TiCoIr2 (P4/mmm) by DFT (r2SCAN) → Co NQCC (absolute value) 29.9 MHz, frequency of the uppermost Co NQR line 6.40 MHz
RuMnSb6 (C2/m, #12) by r²SCAN+rVV10 → Ru NQCC (absolute value) 14.2 MHz, frequency of the uppermost Ru NQR line 3.90 MHz